First-principles data

compound & space group & functional & result \\
\hline
YPt2Sn2 & P4/nmm, no. 129 & r2SCAN & ⟨V_Bader⟩(Y) 17.3 Å³; ⟨V_Bader⟩(Pt) 25.9 Å³; ⟨V_Bader⟩(Sn) 19.8 Å³ \\
LaAg2ZnF8 & P-1, no. 2 & r2SCAN & ⟨V_Bader⟩(Ag) 17.1 Å³; ⟨V_Bader⟩(La) 18.3 Å³; ⟨V_Bader⟩(Zn) 9.2 Å³; ⟨V_Bader⟩(F) 13.5 Å³ \\
RbBaInAs2 & C2/m, no. 12 & r2SCAN+rVV10 & ⟨V_Bader⟩(Rb) 32.7 Å³; ⟨V_Bader⟩(Ba) 30.9 Å³; ⟨V_Bader⟩(In) 25.1 Å³; ⟨V_Bader⟩(As) 42.0 Å³ \\
Rb2UBrCl6 & P1, no. 1 & r2SCAN+U & ⟨V_Bader⟩(Rb) 29.5 Å³; ⟨V_Bader⟩(U) 17.3 Å³; ⟨V_Bader⟩(Br) 49.5 Å³; ⟨V_Bader⟩(Cl) 34.2 Å³ \\